monoclinic FeSc5(100) in C2/m, #12 (15.3 Å film) was studied in hybrid DFT (HSE06) (remark: doubtful: it includes the strain energy of another functional's geometry), where its surface formation energy equals 1.1 J/m^2.
The (10-10) surface of Zr3Ir2RhGa3 in P-62m (18.6 Å film) was studied in DFT-PBEsol, where its surface formation energy equals 2.3 J/m^2.
tetragonal MoTaN(101) in P4/nmm, #129 (8.6 Å film) was studied in optB88-vdW (remark: doubtful: it includes the strain energy of another functional's geometry), where its surface formation energy equals 3.5 J/m^2.
Within HSE12s, tetragonal Ga2ZnPdLa(100) in I-4m2, #119 (6.5 Å film) (remark: doubtful: it includes the strain energy of another functional's geometry) is found to have a surface formation energy of 1.2 J/m^2.
tetragonal Cu4AuY5(101) in P4/mmm, #123 (10.2 Å film) was studied in DFT (r2SCAN), where its surface formation energy equals 1.4 J/m^2.
Within r2SCAN+rVV10+SOC, monoclinic Al2GaN3(010) in Cc, #9 (4.7 Å film) (remark: doubtful: it includes the strain energy of another functional's geometry) is found to have a surface formation energy of 2.6 J/m^2.
tetragonal InV2(100) in I4/mmm, #139 (7.9 Å film) was studied in DFT (r2SCAN), where its surface formation energy equals 2.2 J/m^2.
Within PET-OMat-S (machine-learned potential), cubic ZnCoRhTi(110) in F-43m, #216 (10.4 Å film) is found to have a surface formation energy of 2.0 J/m^2.
The (100) surface of Ca4PdIn in C2/c (8.5 Å film) was studied in DFT-PBEsol, where its surface formation energy equals 0.6 J/m^2.
Within PET-OMAD-S (machine-learned potential), the (100) surface of ZrMoN in P4/nmm (11.2 Å film) is found to have a surface formation energy of 3.0 J/m^2.
orthorhombic IrV5(100) in Cmmm, #65 (4.3 Å film) was studied in PET-MAD-S 1.6 (machine-learned potential), where its surface formation energy equals 2.8 J/m^2.
Within r2SCAN+D3(BJ)-ATM, hexagonal CdCaPH(11-20) in P6_3mc, #186 (10.5 Å film) (remark: doubtful: it includes the strain energy of another functional's geometry) is found to have a surface formation energy of 0.9 J/m^2.
Within DFT-PBEsol, monoclinic InZr2(100) in C2/m, #12 (11.5 Å film) is found to have a surface formation energy of 1.5 J/m^2.
Within rev-vdW-DF2, the (100) surface of La4Sn2O in I4/mmm (12.1 Å film) (remark: doubtful: it includes the strain energy of another functional's geometry) is found to have a surface formation energy of 1.0 J/m^2.
trigonal Ag2Pt(10-11) in P-3m1, #164 (4.6 Å film) was studied in PET-MAD-S 1.6 (machine-learned potential), where its surface formation energy equals 1.4 J/m^2.
orthorhombic Rh3GeBi2(100) in Cmc2_1, #36 (11.6 Å film) was studied in r2SCAN+SOC (remark: doubtful: it includes the strain energy of another functional's geometry), where its surface formation energy equals 0.7 J/m^2.